DFT results

Compound	Case	Theory	Remark	(-1/-2) charge transition level above the VBM of 4H-SiC [eV]	E_C − ε(-1/-2) of 4H-SiC [eV]	E(-1/-2) − E_V, with E_V of amorphous SiO2 [eV]	Trap level (-1/-2) below E_C of a-SiO2 [eV]
C-on-Si substitutional center near the interface of SiO2 with the polar basal planes of 4H-SiC	0.8 Å into the 4H-SiC from interface 1, the Si face, (0001), of 4H-SiC against SiO2, at a site bonded to 3 C + 1 O	HSE06	one site in one model; a metastable level; not converged with the cell's size; this method missed its lab check	2.97	0.17	5.14	2.33